Relaxed structures from a DFT study of an ordered monolayer of the phosphonic acid C4H11O3P (R-PO(OH)2 → RPO3H* + H*, R = butyl, H* on a surface anion) on bare MgO(100)

They can include metastable forms, forms that only their symmetry keeps from distorting, and reference structures, such as a clean host or a free molecule. Many lattices were held, and may come from another functional. Learned potentials proposed many of the starting structures, and made any amorphous part.

A slab (8 C, 22 H, 15 Mg, 21 O and 2 P atoms), relaxed in rev-vdW-DF2 with the first 10 atoms held:
68
Lattice="-5.9328 2.9664 0 -2.9664 -5.9328 0 0 0 30" pbc="T T F"
O -4.468 -4.457 1
Mg -5.951 -2.973 1.04
Mg -2.985 -2.973 1.04
O -7.435 -1.491 1
O -4.468 -1.491 1
O -1.502 -1.491 1
Mg -5.951 -0.007 1.04
Mg -2.985 -0.007 1.04
Mg -0.018 -0.007 1.04
O -4.468 1.476 1
Mg -4.427 -4.487 3.147
Mg -7.47 -1.52 3.141
O -0.014 -0.001 3.059
Mg -4.482 1.507 3.062
O -5.941 -2.977 3.175
O -2.98 -2.975 3.208
Mg -4.492 -1.494 3.15
Mg -1.454 -1.461 3.201
O -5.982 -0.018 3.19
O -2.979 0.002 3.178
O -4.447 1.51 5.079
O -4.517 -1.467 5.236
Mg -3.017 -0.064 5.238
H -5.211 2.106 5.248
O -4.535 -4.365 5.336
Mg -3.028 -2.869 5.328
Mg -5.941 -2.923 5.388
O -1.535 -1.5 5.377
O -7.408 -1.439 5.366
Mg -5.917 0.024 5.376
H -7.91 -1.888 6.081
H -4.198 -4.742 6.189
Mg -1.396 -1.176 7.347
O -6.493 -3.453 7.445
O -3.116 -0.011 7.361
O -5.543 0.783 7.423
O -2.625 -2.863 7.606
O -3.392 -5.284 7.695
P -4.079 1.081 7.874
H -6.836 -2.387 8.331
P -2.72 -4.132 8.469
O -7.23 -1.626 8.963
H -5.164 -0.824 9.631
C -4.17 1.11 9.678
H -4.54 -3.288 9.765
H -4.926 1.887 9.886
C -3.58 -3.77 10.016
H -3.226 1.497 10.087
C -4.585 -0.21 10.339
H -1.402 0.171 10.379
H -2.967 -3.01 10.536
H -3.683 -0.792 10.607
C -3.755 -5.005 10.909
H -2.768 -5.469 11.077
H -6.346 0.592 11.271
H -6.39 -1.921 11.595
C -5.443 0.033 11.584
H -5.367 -4.206 12.12
C -4.39 -4.7 12.267
C -5.861 -1.252 12.294
H -4.903 0.696 12.287
H -2.246 -0.759 12.617
H -4.983 -1.793 12.681
H -3.755 -3.969 12.801
H -6.529 -1.047 13.146
C -1.603 -0.019 13.125
H -0.635 -0.505 13.326
H -2.07 0.219 14.093

A slab (8 C, 22 H, 15 Mg, 21 O and 2 P atoms), relaxed in rev-vdW-DF2 with the first 10 atoms held:
68
Lattice="-5.9328 2.9664 0 -2.9664 -5.9328 0 0 0 30" pbc="T T F"
O -4.468 -4.457 1
Mg -5.951 -2.973 1.04
Mg -2.985 -2.973 1.04
O -7.435 -1.491 1
O -4.468 -1.491 1
O -1.502 -1.491 1
Mg -5.951 -0.007 1.04
Mg -2.985 -0.007 1.04
Mg -0.018 -0.007 1.04
O -4.468 1.476 1
Mg -4.499 -4.407 3.136
O -5.949 -2.976 3.053
Mg -7.394 -1.539 3.131
Mg -4.516 -1.527 3.131
Mg -1.498 -1.484 3.121
O -2.985 -5.915 3.192
O -2.978 -2.99 3.173
O -5.947 -0.021 3.18
O -2.999 0.002 3.191
Mg -4.431 1.512 3.206
O -1.529 -1.476 5.153
O -4.306 -4.43 5.315
Mg -2.914 -2.895 5.256
O -4.402 -1.478 5.281
O -7.468 -1.433 5.332
Mg -5.992 0.043 5.301
Mg -2.97 0.021 5.275
Mg -5.968 2.865 5.305
O -4.527 1.399 5.368
H -7.012 -1.985 6.018
H -4.9 -1.907 6.009
H -4.758 -4.25 6.171
O -0.273 -0.428 7.438
O -2.682 0.434 7.375
Mg -4.42 1.508 7.358
O -6.255 -2.705 7.549
O -5.574 -0.258 7.517
O -2.349 -1.979 7.903
P -1.702 -0.585 8.033
P -6.118 -1.413 8.39
H -1.944 -3.077 8.551
O -7.494 -1.026 9.028
H -4.068 -2.119 9.345
H -4.039 -5.055 9.795
C -4.989 -1.684 9.768
C -1.516 -0.134 9.782
H -4.727 -0.676 10.142
H -5.556 1.837 10.13
H -2.522 -0.079 10.235
H -6.978 0.83 10.469
H -5.843 -3.52 10.565
C -0.641 -1.115 10.57
C -5.528 -2.523 10.928
H -6.433 -2.044 11.347
H -3.603 -3.238 11.608
C -4.469 -2.689 12.024
C -0.524 -0.776 12.057
H -2.99 -5.73 12.178
H -4.09 -1.688 12.304
H -4.686 0.969 12.417
H -1.538 -0.663 12.482
H -6.224 0.141 12.763
C -5.699 1.11 12.829
H -5.371 -4.405 13.025
C -4.998 -3.398 13.268
H -5.831 -2.834 13.719
H -5.591 1.365 13.895
H -4.214 -3.51 14.034

A slab (8 C, 22 H, 15 Mg, 21 O and 2 P atoms), relaxed in rev-vdW-DF2 with the first 10 atoms held:
68
Lattice="-5.9328 2.9664 0 -2.9664 -5.9328 0 0 0 30" pbc="T T F"
O -4.468 -4.457 1
Mg -5.951 -2.973 1.04
Mg -2.985 -2.973 1.04
O -7.435 -1.491 1
O -4.468 -1.491 1
O -1.502 -1.491 1
Mg -5.951 -0.007 1.04
Mg -2.985 -0.007 1.04
Mg -0.018 -0.007 1.04
O -4.468 1.476 1
Mg -4.488 -4.415 3.113
O -5.94 -2.973 3.056
Mg -7.401 -1.535 3.117
Mg -4.499 -1.527 3.133
Mg -1.516 -1.489 3.134
O -2.982 -2.975 3.18
O -5.933 -0.021 3.182
O -3.008 -0.005 3.205
O -0.033 0.006 3.178
Mg -4.426 1.515 3.207
O -4.405 -4.404 5.247
O -7.477 -1.469 5.193
O -1.527 -1.484 5.188
Mg -0.079 -0.073 5.288
Mg -2.954 0.011 5.342
Mg -5.989 0.058 5.256
Mg -2.895 -2.934 5.368
O -4.371 -1.493 5.417
O -4.532 1.444 5.37
H -5.12 -3.79 5.522
H -6.992 -2.045 5.838
H -4.73 -1.545 6.333
O -5.665 -0.157 7.427
Mg -4.516 1.6 7.359
O -6.584 -2.508 7.542
O -0.366 -0.255 7.475
O -2.873 0.363 7.451
O -2.194 -3.386 7.772
P -6.748 -1.061 8.076
P -1.567 0.283 8.274
H -3.333 -3.819 8.413
O -4.223 -4.227 8.865
H -2.271 -1.713 9.326
C -1.861 -0.764 9.71
H -5.414 -1.624 9.932
C -6.417 -1.164 9.859
H -0.87 -0.98 10.15
H -7.487 -3.012 10.218
H -6.352 -0.143 10.272
H -3.743 0.124 10.343
H -2.513 -4.52 10.519
C -7.44 -1.99 10.645
C -2.767 -0.158 10.784
H -2.317 0.777 11.167
H -3.53 -2.029 11.558
C -2.998 -1.137 11.94
C -7.123 -2.094 12.137
H -6.155 -2.611 12.276
H -2.017 -1.498 12.302
H -5.417 2.097 12.502
H -6.995 -1.077 12.552
H -3.25 -5.246 12.825
H -4.758 -0.154 12.771
C -8.226 -2.822 12.906
C -3.771 -0.516 13.101
H -3.225 0.346 13.521
H -3.936 -1.24 13.914
H -7.984 -2.924 13.975

A slab (8 C, 22 H, 15 Mg, 21 O and 2 P atoms), relaxed in rev-vdW-DF2 with the first 10 atoms held:
68
Lattice="-5.9328 2.9664 0 -2.9664 -5.9328 0 0 0 30" pbc="T T F"
O -4.468 -4.457 1
Mg -5.951 -2.973 1.04
Mg -2.985 -2.973 1.04
O -7.435 -1.491 1
O -4.468 -1.491 1
O -1.502 -1.491 1
Mg -5.951 -0.007 1.04
Mg -2.985 -0.007 1.04
Mg -0.018 -0.007 1.04
O -4.468 1.476 1
O -5.964 -2.956 3.123
Mg -7.436 -1.484 3.108
Mg -4.456 -1.481 3.139
Mg -1.504 -1.486 3.099
O -2.97 -0.028 3.147
Mg -4.469 -4.481 3.155
O -2.949 -2.981 3.176
O -5.983 0.01 3.178
O -0.025 -0.01 3.176
Mg -4.471 1.479 3.156
O -4.483 -4.492 5.208
Mg -5.898 -3.028 5.211
O -4.467 -1.514 5.155
O -4.471 1.543 5.203
Mg -3.137 -2.965 5.338
O -7.37 -1.493 5.337
Mg -5.787 -0.013 5.357
Mg -0.019 -0.006 5.426
Mg -3.048 0.06 5.43
O -1.499 -1.514 5.504
H -7.414 -1.31 6.313
H -1.571 -1.653 6.485
O -2.799 -3.148 7.315
O -5.816 -0.286 7.368
O -2.886 -5.682 7.485
O -3.284 0.072 7.463
H -2.357 0.993 8.131
P -3.181 -4.332 8.199
P -4.616 0.011 8.262
H -5.244 2.105 8.411
O -4.696 -4.257 8.61
O -4.837 1.39 9.019
H -5.001 -2.079 9.289
H -3.352 -1.519 9.532
H -7.252 -1.862 9.585
C -4.407 -1.201 9.59
C -2.252 -4.262 9.752
H -1.955 -3.21 9.908
H -0.39 0.097 10.761
C -3.013 -4.805 10.966
C -4.745 -0.763 11.022
H -5.683 -0.182 11.036
H -3.925 -4.202 11.119
H -3.456 0.971 11.125
H -4.936 -1.674 11.621
H -2.696 -0.534 11.662
C -3.639 0.046 11.699
H -7.255 -2.531 12.123
C -8.104 -1.833 12.243
H -7.66 -0.831 12.387
C -3.984 0.378 13.15
H -4.931 0.938 13.21
H -0.52 -0.217 13.347
C -2.99 -5.174 13.478
H -3.202 0.989 13.628
H -3.778 -4.426 13.665
H -4.104 -0.541 13.749
H -8.295 -2.268 14.38

A slab (4 C, 11 H, 9 Mg, 12 O and 1 P atoms), relaxed in rev-vdW-DF2 with the first 6 atoms held:
37
Lattice="-5.9328 2.9664 0 -2.9664 -2.9664 0 0 0 30" pbc="T T F"
O -4.468 -1.491 1
O -1.502 -1.491 1
Mg -5.951 -0.007 1.04
Mg -2.985 -0.007 1.04
Mg -0.018 -0.007 1.04
O -4.468 1.476 1
Mg -4.457 -1.495 3.092
O -5.929 -0.027 3.147
Mg -1.515 -1.48 3.159
O -2.985 0 3.176
O -0.037 0.007 3.152
Mg -4.464 1.475 3.154
O -1.524 -1.49 5.2
Mg -6.019 0.066 5.244
O -4.448 1.463 5.229
O -4.508 -1.414 5.41
Mg -2.984 0.013 5.395
Mg -5.878 2.876 5.358
H -4.352 -1.548 6.383
O -2.825 -0.008 7.447
O -0.307 0.062 7.368
H -8.064 0.539 8.084
P -1.545 -0.352 8.205
O -7.313 1.085 8.559
H -4.444 -0.408 9.236
H -6.054 -1.057 9.521
C -1.505 0.457 9.82
C -5.017 -1.081 9.897
H -3.429 -2.558 10.18
H -2.091 -0.2 10.487
H -4.999 1.553 10.849
H -6.596 0.87 11.202
C -4.973 -0.569 11.341
C -5.536 0.841 11.497
H -3.928 -0.6 11.706
H -5.535 -1.267 11.988
H -5.456 1.198 12.536

A slab (4 C, 11 H, 9 Mg, 12 O and 1 P atoms), relaxed in rev-vdW-DF2 with the first 6 atoms held:
37
Lattice="-5.9328 2.9664 0 -2.9664 -2.9664 0 0 0 30" pbc="T T F"
O -4.468 -1.491 1
O -1.502 -1.491 1
Mg -5.951 -0.007 1.04
Mg -2.985 -0.007 1.04
Mg -0.018 -0.007 1.04
O -4.468 1.476 1
Mg -1.516 -1.48 3.088
O -5.972 0.015 3.143
Mg -4.453 -1.498 3.167
O -2.964 -0.019 3.151
O -0.017 -0.014 3.178
Mg -4.461 1.471 3.151
O -4.446 -1.48 5.219
Mg -5.882 -0.071 5.216
O -4.481 1.492 5.223
Mg -3.055 0.086 5.437
O -7.4 1.413 5.395
Mg -5.951 2.945 5.363
H -1.588 -1.469 6.376
O -0.109 -0.037 7.387
O -2.655 -0.036 7.474
H -3.731 -0.692 8.345
P -1.338 0.195 8.265
O -4.333 -1.321 8.897
H -7.446 1.018 9.167
C -1.293 -0.973 9.635
H -5.068 1.814 9.667
H -2.132 -0.752 10.316
C -5.896 1.912 10.392
H -6.04 -0.201 10.754
H -5.726 2.846 10.953
C -5.866 0.714 11.344
H -3.703 0.48 11.415
C -4.554 0.566 12.111
H -6.707 0.795 12.059
H -4.564 -0.339 12.74
H -4.362 1.431 12.765

A slab (4 C, 11 H, 9 Mg, 12 O and 1 P atoms), relaxed in rev-vdW-DF2 with the first 6 atoms held:
37
Lattice="-5.9328 2.9664 0 -2.9664 -2.9664 0 0 0 30" pbc="T T F"
O -4.468 -1.491 1
O -1.502 -1.491 1
Mg -5.951 -0.007 1.04
Mg -2.985 -0.007 1.04
Mg -0.018 -0.007 1.04
O -4.468 1.476 1
O -3.006 0.015 3.145
Mg -4.478 1.484 3.089
Mg -4.466 -1.49 3.153
O -5.95 -0.013 3.177
Mg -7.419 1.468 3.163
O -5.93 2.947 3.153
O -4.484 -1.473 5.225
Mg -2.914 -0.073 5.234
O -7.41 1.484 5.206
Mg -3.053 -2.883 5.387
Mg -5.95 -0.022 5.386
O -4.428 1.409 5.41
H -4.567 1.518 6.387
O -8.616 -0.039 7.406
O -6.084 -0.004 7.428
H -0.829 -0.575 8.167
P -7.346 0.31 8.228
O -1.532 -1.15 8.677
H -4.594 1.279 9.499
C -7.324 -0.641 9.765
H -6.269 -0.639 10.096
H -0.383 -0.084 10.527
C -8.238 -0.121 10.882
H -7.954 0.917 11.128
H -5.471 0.938 11.88
C -5.2 1.978 12.14
H -4.156 1.94 12.503
H -1.232 -0.433 12.907
C -6.118 2.487 13.252
H -2.863 -2.43 13.568
H -6.084 1.835 14.138

A slab (8 C, 22 H, 21 Mg, 27 O and 2 P atoms), relaxed in rev-vdW-DF2 with the first 14 atoms held:
80
Lattice="-8.8991 2.9664 0 -2.9664 -5.9328 0 0 0 30" pbc="T T F"
O -4.468 -4.457 1
Mg -8.917 -2.973 1.04
Mg -5.951 -2.973 1.04
Mg -2.985 -2.973 1.04
O -10.401 -1.491 1
O -7.435 -1.491 1
O -4.468 -1.491 1
O -1.502 -1.491 1
Mg -8.917 -0.007 1.04
Mg -5.951 -0.007 1.04
Mg -2.985 -0.007 1.04
Mg -0.018 -0.007 1.04
O -7.435 1.476 1
O -4.468 1.476 1
Mg -4.476 -4.438 3.147
Mg -10.411 -1.492 3.08
Mg -7.406 -1.499 3.087
Mg -1.532 -1.492 3.133
O -2.986 -0.013 3.117
O -8.893 2.961 3.129
O -5.968 -2.95 3.157
O -2.961 -2.994 3.159
O -8.914 -2.927 3.207
Mg -4.488 -1.487 3.183
O -8.918 -0.054 3.179
O -5.98 -0.011 3.165
Mg -7.413 1.471 3.153
Mg -4.456 1.476 3.176
O -4.434 -4.515 5.19
O -7.38 -4.435 5.232
O -4.486 -1.459 5.245
O -1.512 -1.496 5.236
Mg -2.984 -0.009 5.238
Mg -0.095 -0.046 5.205
Mg -8.921 0.116 5.227
O -7.485 1.494 5.208
Mg -8.919 -3.108 5.364
Mg -3.049 -2.907 5.407
Mg -5.844 -3.067 5.467
O -10.37 -1.472 5.45
Mg -5.865 0.055 5.491
O -7.472 -1.429 5.572
H -10.417 -1.521 6.439
H -7.501 -1.565 6.551
O -3.055 -3.215 7.411
O -9.081 -2.97 7.37
O -5.637 -3.02 7.538
O -5.959 0.385 7.537
P -4.264 -2.767 8.221
H -4.865 -0.626 8.179
P -5.911 1.744 8.276
H -6.757 -3.651 8.458
O -4.132 -1.218 8.559
O -7.498 -4.051 9.044
H -3.715 -5.551 9.087
H -8.126 1.67 9.101
H -2.47 0.58 9.45
H -6.823 -1.085 9.513
C -7.141 1.771 9.592
C -4.425 -5.097 9.804
C -4.236 -3.579 9.829
H -8.477 -0.642 9.932
H -10.064 -3.139 10.005
H -3.262 -3.319 10.278
C -7.445 -0.688 10.332
H -5.015 -3.106 10.454
H -1.177 -1.843 10.51
C -6.984 0.724 10.707
H -5.931 0.693 11.04
H -2.762 -1.31 11.105
H -7.68 -2.659 11.242
C -1.245 0.232 11.196
C -1.678 -1.23 11.279
H -3.149 -5.592 11.486
C -7.399 -1.635 11.53
H -7.573 1.066 11.577
H -4.789 -5.11 11.931
H -6.382 -1.674 11.959
H -1.452 -1.67 12.263
H -8.079 -1.298 12.33

A slab (8 C, 22 H, 21 Mg, 27 O and 2 P atoms), relaxed in rev-vdW-DF2 with the first 14 atoms held:
80
Lattice="-8.8991 2.9664 0 -2.9664 -5.9328 0 0 0 30" pbc="T T F"
O -4.468 -4.457 1
Mg -8.917 -2.973 1.04
Mg -5.951 -2.973 1.04
Mg -2.985 -2.973 1.04
O -10.401 -1.491 1
O -7.435 -1.491 1
O -4.468 -1.491 1
O -1.502 -1.491 1
Mg -8.917 -0.007 1.04
Mg -5.951 -0.007 1.04
Mg -2.985 -0.007 1.04
Mg -0.018 -0.007 1.04
O -7.435 1.476 1
O -4.468 1.476 1
Mg -4.486 -4.467 3.142
O -11.842 -2.96 3.142
O -2.97 -3.01 3.139
Mg -10.383 -1.484 3.07
Mg -7.444 -1.492 3.124
Mg -1.518 -1.495 3.121
O -2.989 -0.006 3.104
O -8.921 -2.941 3.223
O -5.97 -2.948 3.165
Mg -4.467 -1.478 3.151
O -8.917 -0.041 3.182
O -5.98 -0.006 3.16
Mg -7.438 1.469 3.174
Mg -4.441 1.48 3.17
O -1.538 -1.504 5.119
O -4.412 -4.486 5.201
Mg -3.062 -2.916 5.246
O -4.5 -1.473 5.216
Mg -0.102 -0.051 5.212
Mg -5.868 0.026 5.242
O -4.428 1.465 5.247
O -7.443 1.497 5.286
Mg -8.908 -3.119 5.442
Mg -5.846 -3.056 5.383
Mg -2.955 -0.032 5.411
O -7.442 -1.361 5.452
Mg -8.953 0.18 5.504
O -10.381 -1.523 5.559
H -7.562 -1.627 6.408
H -10.428 -1.445 6.541
O -3.126 -2.966 7.419
O -8.417 -2.771 7.45
O -5.87 -2.978 7.476
O -2.505 -0.467 7.522
O -9.602 0.57 7.549
H -4.111 -2.866 7.619
P -2.052 -1.857 7.99
P -7.188 -3.297 8.207
H -3.61 0.488 8.155
O -4.379 1.077 8.472
H -7.532 -0.512 9.17
H -5.832 -0.877 9.491
H -4.388 -5.156 9.636
C -7.171 -2.549 9.848
C -2.234 -1.999 9.781
C -6.857 -1.051 9.861
H -2.088 -3.071 9.996
H -3.284 -1.754 10.032
H -8.164 -2.741 10.289
H -9.134 1.649 10.259
H -6.436 -3.104 10.459
C -1.265 -1.153 10.619
C -1.576 0.345 10.641
H -6.921 1.608 10.617
H -2.648 0.487 10.873
H -5.379 0.97 11.214
C -7.004 -0.47 11.271
H -2.615 -4.952 11.449
C -6.467 0.955 11.382
H -8.07 -0.503 11.565
C -3.69 -4.847 11.672
H -3.924 -3.771 11.697
H -1.292 -1.535 11.657
H -6.471 -1.119 11.991
H -6.671 1.395 12.371
H -3.856 -5.25 12.685

A slab (8 C, 22 H, 21 Mg, 27 O and 2 P atoms), relaxed in rev-vdW-DF2 with the first 14 atoms held:
80
Lattice="-8.8991 2.9664 0 -2.9664 -5.9328 0 0 0 30" pbc="T T F"
O -4.468 -4.457 1
Mg -8.917 -2.973 1.04
Mg -5.951 -2.973 1.04
Mg -2.985 -2.973 1.04
O -10.401 -1.491 1
O -7.435 -1.491 1
O -4.468 -1.491 1
O -1.502 -1.491 1
Mg -8.917 -0.007 1.04
Mg -5.951 -0.007 1.04
Mg -2.985 -0.007 1.04
Mg -0.018 -0.007 1.04
O -7.435 1.476 1
O -4.468 1.476 1
O -8.908 -2.959 3.121
Mg -10.389 -1.506 3.142
Mg -4.498 -1.485 3.07
Mg -1.488 -1.474 3.08
O -8.948 0.011 3.143
O -5.929 -0.038 3.133
O -0.048 -0.002 3.145
Mg -7.419 1.474 3.128
Mg -4.481 -4.46 3.183
O -5.917 -2.974 3.174
O -2.988 -2.92 3.199
Mg -7.399 -1.502 3.173
O -2.992 -0.06 3.222
Mg -4.49 1.474 3.184
O -7.473 1.494 5.114
O -10.366 -1.454 5.23
Mg -8.839 -0.065 5.239
O -4.529 1.443 5.232
O -4.438 -4.477 5.253
Mg -2.986 -3.108 5.254
Mg -8.914 -2.953 5.286
O -7.403 -1.498 5.252
Mg -11.763 -2.948 5.394
Mg -3.007 0.125 5.354
Mg -6.055 -3.032 5.529
O -1.518 -1.57 5.52
Mg -6.083 0.096 5.52
O -4.45 -1.549 5.672
H -1.577 -1.334 6.482
H -4.329 -1.42 6.644
O -2.794 -0.066 7.394
O -8.925 -2.999 7.516
O -6.707 0.488 7.535
O -8.433 2.506 7.451
O -6.22 -3.457 7.625
H -7.962 -3.263 7.699
P -7.124 1.881 7.974
H -3.397 -5.179 8.123
P -5.562 -4.715 8.213
O -3.999 -4.405 8.38
H -5.025 -0.185 9.326
H -3.635 -1.208 9.681
H -9.313 1.254 9.712
C -7.257 1.937 9.775
H -8.129 -0.04 9.931
C -3.228 0.913 9.895
C -4.165 -0.296 10.012
H -10.439 -2.952 10.066
H -6.697 -4.098 10.233
C -8.377 0.992 10.241
H -6.289 1.654 10.223
H -2.351 0.776 10.552
H -6.459 -1.599 10.888
H -5.07 -2.622 11.316
C -4.667 -0.49 11.445
H -1.798 -2.635 11.637
C -5.6 -1.692 11.575
C -8.633 1.033 11.748
H -5.184 0.429 11.782
H -9.505 -0.96 11.908
H -8.885 2.068 12.046
H -3.801 -0.613 12.122
C -9.758 0.083 12.161
H -7.704 0.772 12.288
H -5.992 -1.799 12.599
H -9.954 0.129 13.243
